Calculated properties

## second intermediate in Si–O bond cleavage of Si(OSiH₃)₂(OCH₃)-OSiH₃ (SiO₂ cluster model) by H₃PO₄ in water, 3 further explicit waters, etchant at 1 mol/L, associative path; at this point: adduct
B3LYP-D4/C-PCM results
silicon–oxygen separation along the bond to the leaving group: 1.658 Å

## first transition state in the aqueous cleavage of the Si-O bond of Si(OH)2-O in the ring Si(OH)2O(SiH2O) (a cluster model of strained SiO2) by HF2⁻ with NH4⁺, 3 further explicit waters, etchant at 1 mol/L, its parts already together, associative path; at this point: Si-F forms and H transfer
B3LYP-D4/C-PCM results
silicon–oxygen separation along the bond to the leaving group: 1.706 Å
unsigned wavenumber of the imaginary mode: 158 cm⁻¹
forming Si–F bond distance: 2.285 Å
∠(forming bond, bond to LG): 78 °

## first intermediate in the aqueous cleavage of the Si-O bond of SiF3-OAl(OH)3⁻ (a cluster model of a silicate of Al) by acid hydrolysis with H3O⁺, 3 further explicit waters, etchant at 1 mol/L, associative path; at this point: adduct
B3LYP-D4/C-PCM results
silicon–oxygen separation along the bond to the leaving group: 1.616 Å

## the third transition state in the aqueous cleavage of the Si-O bond of SiF3-OSiH3 (a cluster model of SiO2) by H3PO4, 4 further explicit waters, etchant at 1 mol/L, associative path; at this point: H transfer
B3LYP-D4/C-PCM results
silicon–oxygen separation along the bond to the leaving group: 1.817 Å
unsigned wavenumber of the imaginary mode: 596 cm⁻¹

## water-solvated SiF₃-OAl(OH)₂(H₂O), before any attack on the bond shown by the dash
B3LYP-D4/C-PCM results
silicon–oxygen separation along the bond to the leaving group: 1.558 Å

## gas-phase reaction SiHCl(OCH₃)₂ + CH₃OH → SiH(OCH₃)₃ + HCl
ωB97X-D3(BJ) results
length of the new silicon–oxygen bond in the first reaction product: 1.64 Å
Mayer bond order of the new Si-O bond in the first product: 1.15
Hirshfeld charge q(Si) in the first product: 0.50 e
r_H–Cl (new bond in product 2): 1.28 Å
MBO(H–Cl) for the new bond in the second product: 0.99

## fourth transition state in the aqueous cleavage of the Si-O bond of SiF3-OZr(OH)3 (a cluster model of a silicate of Zr) by HF with H3O⁺, 3 further explicit waters, etchant at 1 mol/L, its parts already together, associative path; at this point: Si-O breaks and H transfer
B3LYP-D4/C-PCM results
silicon–oxygen separation along the bond to the leaving group: 2.697 Å
unsigned wavenumber of the imaginary mode: 70 cm⁻¹

## third transition state in the aqueous cleavage of the Si-O bond of Si(OH)F2-OH by two HF, 3 further explicit waters, etchant at 1 mol/L, its parts already together, associative path; at this point: Si-O breaks
B3LYP-D4/C-PCM results
silicon–oxygen separation along the bond to the leaving group: 2.215 Å
unsigned wavenumber of the imaginary mode: 114 cm⁻¹